Simulation summary

When CuAu-ordered Al0.5Ga0.5N is calculated with PET-MAD-S 1.6 (machine-learned potential), the E_f is -1.2 eV per atom.

When LaYAl2O6 (R32) is calculated with RPBE (remark: doubtful: it includes the strain energy of another functional's geometry), the E_f is -3.0 eV per atom.

We ran DFT-PBEsol on ordered Rb1.5Li0.5O (Pn-3m) and found that its E_f is -0.9 eV per atom.

We ran DFT-r2SCAN on In2PI (P-6m2) (remark: doubtful: it includes the strain energy of another functional's geometry) and found that its E_f is -0.2 eV per atom.

When PbCd2S2Se (P3m1) is calculated with DFT-r2SCAN (remark: doubtful: it includes the strain energy of another functional's geometry), the E_f is -0.6 eV per atom.

We ran rVV10 on SnHgS2 (Pm) and found that its E_f is -0.4 eV per atom.

When In4AlGa3N7P (Pm) is calculated with PET-MAD-S 1.6 (machine-learned potential), the E_f is -0.4 eV per atom.

We ran PET-OMat-S (machine-learned potential) on HfNb2CN2 (P3m1) and found that its E_f is -1.0 eV per atom.

We ran DFT-r2SCAN on Sn2CGe (R3m) (remark: doubtful: it includes the strain energy of another functional's geometry) and found that its E_f is 0.6 eV per atom.

When InSbTe3 (Amm2) is calculated with DFT (LDA), the E_f is -0.1 eV per atom.

When Mo4Mn2InO17 (P-3m1) is calculated with PBE+U, the E_f is -1.7 eV per atom.

We ran PBE+rVV10L on ordered WS1.5Se0.5 (P21/m) (remark: doubtful: it includes the strain energy of another functional's geometry) and found that its E_f is -0.8 eV per atom.

When WFe2 (P63/mmc) is calculated with rSCAN (remark: doubtful: it includes the strain energy of another functional's geometry), the E_f is 0.2 eV per atom.

When Al2AsSb (P3m1) is calculated with DFT-PBEsol, the E_f is -0.2 eV per atom.

We ran PET-OMat-S (machine-learned potential) on ScB5N6 (P-6m2) (remark: doubtful: it includes the strain energy of another functional's geometry) and found that its E_f is -0.2 eV per atom.

When ordered In0.5Al0.5P0.5Sb0.5 (P3m1) is calculated with DFT (LDA), the E_f is -0.2 eV per atom.

When HfZrTiS6 (P3m1) is calculated with DFT-PBE (remark: doubtful: it includes the strain energy of another functional's geometry), the E_f is -1.2 eV per atom.

We ran DFT-PBEsol on ordered MgS0.8Te0.2 (I4/m) and found that its E_f is -1.3 eV per atom.

We ran DFT-PBE on Hf3Se4Te2 (P-3m1) (remark: doubtful: it includes the strain energy of another functional's geometry) and found that its E_f is -1.2 eV per atom.

When In4AlPAs4 (Cm) is calculated with DFT-PBEsol, the E_f is -0.2 eV per atom.

We ran PW91 on LaAl3C3 (P63/mmc) (remark: doubtful: it includes the strain energy of another functional's geometry) and found that its E_f is -0.2 eV per atom.

We ran DFT-PBEsol on Hf3GeO8 (C2/m) and found that its E_f is -3.1 eV per atom.

We ran DFT-r2SCAN on chalcopyrite LiInSe2 (I-42d) and found that its E_f is -1.1 eV per atom.

We ran DFT-r2SCAN on Sc5Al2As7 (C2/m) and found that its E_f is -1.2 eV per atom.

We ran DFT-PBEsol on beta-NiS (remark: doubtful: it includes the strain energy of another functional's geometry) and found that its E_f is -0.5 eV per atom. Measurements on it find a formation enthalpy of -82 kJ/mol (millerite, 298.15 K).

We ran DFT (LDA) on MgGeZn2O4 (Cm) (remark: doubtful: it includes the strain energy of another functional's geometry) and found that its E_f is -1.7 eV per atom.

When TiIrGe2 (Pmn21) is calculated with PET-OMat-S (machine-learned potential), the E_f is -0.4 eV per atom.

When CdHgZnTe3 (P3m1) is calculated with SCAN (remark: doubtful: it includes the strain energy of another functional's geometry), the E_f is -0.4 eV per atom.

We ran DFT-PBE on Nb2WHfO8 (C2/m) and found that its E_f is -2.5 eV per atom.

When Li4NiF7 (Pmn21) is calculated with PBE+U, the E_f is -2.8 eV per atom.

When SrPbHf2O6 (Pmm2) is calculated with DFT-PBE (remark: doubtful), the E_f is -3.0 eV per atom.

We ran DFT (LDA) on Sr2HfTiO6 (Pmm2) (remark: doubtful: it includes the strain energy of another functional's geometry) and found that its E_f is -3.6 eV per atom.